Computed values

Calculations on K2ScIO6 (R-3m) with DFT-r2SCAN yield a volume of 14.1 Å³/atom.

With DFT-r2SCAN, we obtain for Sc2MgC (R-3m) a permittivity at 633 nm (ε1) of 4.0 and a permittivity at 633 nm (ε2) of 15.